We ran LAK with a full core hole on r2SCAN geometries on an O atom (neighbours Zn at 1.94 Å (which has 5 O), Zn at 2.06 Å (4 O), In at 2.08 Å (5 O), In at 2.17 Å (5 O)) in amorphous InGaZnO4 (quenched structure 1, no defects, broadening of 1 eV, energy axis shifted so the ZnO peak matches experiment) (remark: not checked against measurements; a learned potential made the glass) and found that its peak cross-section of the O K-edge absorption (1st of 3 peaks) is 0.86 Mb, its peak cross-section of the O K-edge absorption (2nd of 3 peaks) is 0.75 Mb and its peak cross-section of the O K-edge absorption (3rd of 3 peaks) is 0.73 Mb.